DFT results

formula, space group, system, functional, mean distance to the closest neighbouring atom [Å], film thickness t from the outermost nuclear positions [Å], minimum nearest-neighbour distance [Å]
tetragonal GaNi2Mg, P4/mmm, "(110) face, film thickness 4.1 Å", r2SCAN, 2.496, 2.644, 2.444
tetragonal Ni2Co5Fe2Si, P4/mmm, "(110) face, film thickness 6.9 Å", PBEsol, 2.348, 6.088, 2.245
LiRuO3, Pnma, "(001) surface, 5.0 Å film", r2SCAN, 1.860, 4.234, 1.749
orthorhombic Zn2CdS3, Imm2, "(100) face, film thickness 7.7 Å", HSE06, 2.324, 6.291, 2.268
Al5PAsSb3, Imm2, "(100) surface, 8.4 Å film", HSE06, 2.514, 7.544, 2.337
monoclinic HgNa2F4, C2/m, "(001) face, film thickness 15.3 Å", HSE06, 2.221, 12.87, 2.145
hexagonal Fe3Cr3GeAs2, P-62m, "(10-10) face, film thickness 15.3 Å", PBEsol, 2.344, 14.07, 2.254
tetragonal Al4FeSc2Ge2, I4/mmm, "(100) face, film thickness 6.0 Å", r2SCAN, 2.529, 4.201, 2.389